First-principles data

formula & space group & system & theory & volume [Å³/atom] \\
\hline
ZrIr₈ & No. 139 & - & PBEsol & 14.7 \\
AuTaBr₆ & No. 148 & under an applied pressure of 8 GPa & r²SCAN & 24.1 \\
TaWMoS₆ & No. 8 & - & r2SCAN+D3(BJ) & 18.2 \\
UFe₂Ge₂ & No. 139 & uniaxial [001] strain of +1% & SevenNet-0 (machine-learned potential) & 15.6 \\
Li₂Cu₂CrTe₄ & No. 12 & - & PBEsol & 21.1 \\
Ga₂CrTeO₈ & No. 65 & ε_biax = +1.2% in the (001) plane & SevenNet-0 (machine-learned potential) & 10.9 \\
Cs₂AuH₅ & No. 107 & - & optB88-vdW & 22.2 \\
HfRhNiZn & No. 119 & - & OFR2 & 14.2 \\